With HSE06 + transition-state theory with r²SCAN prefactors, we obtain for hydrogen interstitial (H_i) in amorphous In-W oxide with In:W = 14:1 (realization no. 5 of the 156-atom cell) (remark: a learned potential made the glass; the activation energy is too high, to judge by measurements on In-Ga-Zn oxides) an activation energy of the defect's diffusivity at charge +1, 100 to 400 °C of 1.39 eV and a log10 of the Arrhenius prefactor of the diffusivity in cm²/s for charge +1 between 100 and 400 °C of -0.9.
With HISS + transition-state theory with r²SCAN prefactors, we obtain for interstitial H in amorphous Sn-Zn oxide (Sn:Zn = 1:1) (155-atom sample no. 2) (remark: a learned potential made the glass; the activation energy is too high, to judge by measurements on In-Ga-Zn oxides) an activation energy of the defect's diffusivity at charge +1, 100 to 400 °C of 1.17 eV and a log10 of the Arrhenius prefactor of the diffusivity in cm²/s for charge +1 between 100 and 400 °C of -1.9.
Calculations on interstitial H in amorphous Sn-Zn oxide (Sn:Zn = 1:2) (154-atom sample no. 3) with HSE06 + transition-state theory with r²SCAN prefactors (remark: a learned potential made the glass; the activation energy is too high, to judge by measurements on In-Ga-Zn oxides) yield an activation energy of the defect's diffusivity at charge +1, 100 to 400 °C of 1.17 eV and a log10 of the Arrhenius prefactor of the diffusivity in cm²/s for charge +1 between 100 and 400 °C of -1.4.
With HSE06 (relaxed in HSE06) + transition-state theory with r²SCAN prefactors, we obtain for interstitial H in amorphous In-Ga-Mg oxide (In:Ga:Mg = 1:1:1) (mean over samples) (remark: a learned potential made the glass; the activation energy is too high, to judge by measurements on In-Ga-Zn oxides) an activation energy of the defect's diffusivity at charge +1, 100 to 400 °C of 1.39 eV.
With HSE06 + transition-state theory with r²SCAN prefactors, we obtain for interstitial H in amorphous In-Si-Zn oxide (In:Si:Zn = 3:1:2) (145-atom sample no. 2) (remark: a learned potential made the glass; the activation energy is too high, to judge by measurements on In-Ga-Zn oxides) an activation energy of the defect's diffusivity at charge +1, 100 to 400 °C of 1.30 eV and a log10 of the Arrhenius prefactor of the diffusivity in cm²/s for charge +1 between 100 and 400 °C of -1.6.
Calculations on interstitial hydrogen in low-density amorphous InGaZnO4 (4.75 g/cm³) (realization no. 4 of the 168-atom cell) with HISS + transition-state theory with r²SCAN prefactors (remark: a learned potential made the glass; the activation energy is too high, to judge by measurements) yield an activation energy of the defect's diffusivity at charge +1, 100 to 400 °C of 1.09 eV and a log10 of the Arrhenius prefactor of the diffusivity in cm²/s for charge +1 between 100 and 400 °C of -2.3.
With HISS + transition-state theory with r²SCAN prefactors, we obtain for O-vacancy defect in a-In-Ga-Zn-O of metal composition In:Ga:Zn = 5:1:6 (atomic) (realization no. 2 of the 162-atom cell) (remark: a learned potential made the glass; not checked against measurements; corrected for the glass's own relaxation) an activation energy of the defect's diffusivity at charge +2, 100 to 400 °C of 1.44 eV and a log10 of the Arrhenius prefactor of the diffusivity in cm²/s for charge +2 between 100 and 400 °C of -0.8.
With DD-PBE0 + transition-state theory with r²SCAN prefactors, we obtain for interstitial H in amorphous In-Ga-Sn oxide (In:Ga:Sn = 4:1:1) (155-atom sample no. 5) (remark: a learned potential made the glass; the activation energy is too high, to judge by measurements on In-Ga-Zn oxides) an activation energy of the defect's diffusivity at charge +1, 100 to 400 °C of 1.43 eV and a log10 of the Arrhenius prefactor of the diffusivity in cm²/s for charge +1 between 100 and 400 °C of -1.1.